calcite-type FeBO3 (R-3c) (element: Fe) was studied in PBEsol+U+V (U and V by linear response), where its largest moment of an atom by PBEsol+U+V equals 3.99 μB.

tetragonal K4Mg2TiIrO6F6 (I4/mmm) (element: Ir) was studied in PBEsol+U+V (U and V by linear response), where its largest moment of an atom by PBEsol+U+V equals 0.94 μB.